Simulation summary

formula	symmetry	system	theory	remark	result	experiment
ordered Ga₀.₇₅Al₀.₂₅As	P3m1, trigonal	-	GLLB-SC	-	hole mass (harmonic mean over directions) 0.178 m_e	-
Bi2FeAlO6	R3	-	TPSS	not the ground state	largest spin moment on one atom 3.993 μB	-
TiCrCo₂B₂	P-62m, hexagonal	-	DFT-PBE	-	formation energy -0.53 eV/atom	-
rock-salt HfC	Fm-3m	+2% uniaxial strain along [001], other dimensions held	DFT-PBE	-	computed band gap 0.00 eV	-
HfZr₂TiO₈	C222, orthorhombic	+1.5% [010]/[100] shear strain	rev-vdW-DF2	-	energy relative to the unstrained cell 0.203 meV/atom; shear stress 0.321 GPa	-
InGa6AlN8	Pm	+1% biaxial strain in the (010) plane, other dimensions held	PET-OMat-S (machine-learned potential)	-	energy relative to the unstrained cell 2.922 meV/atom; mean in-plane stress, positive in tension 3.801 GPa	-
RuPtGeSi	Pmn2₁, orthorhombic	-	SevenNet-0 (machine-learned potential)	without LO-TO splitting	highest zone-center phonon frequency 323 cm-1	-
anti-Ruddlesden-Popper Sr₄Sb₂O	I4/mmm, tetragonal	+2.25% [100]/[001] shear strain	PBE+D3(BJ)	-	computed smallest direct gap 1.061 eV	-
Tl2CO3	P63/mcm	-	DFT (r2SCAN)	-	lattice constant a 5.701 Å; lattice constant c 7.099 Å; density 7.793 g/cm³; mean distance to the nearest neighbour 1.824 Å	Tl2CO3 (C2/m): density 7.1 g/cm³
ordered W₀.₇₅Mo₀.₂₅O₃	I4mm, tetragonal	biaxially strained by -2% in the (001) plane	DFT-PBEsol	-	lattice constant a 7.374 Å; lattice constant c 8.047 Å; density 6.372 g/cm³; mean distance to the nearest neighbour 1.807 Å; shortest distance from O to its first shell of neighbours 1.722 Å; longest distance from O to its first shell of neighbours 1.880 Å	-
GaAl₂InO₆	R3, rhombohedral	-	DFT (r2SCAN)	-	computed smallest direct gap 4.157 eV	-
CoPt₂Fe	R-3m, rhombohedral	-	SCAN	-	net magnetic moment 1.36 μB/atom	-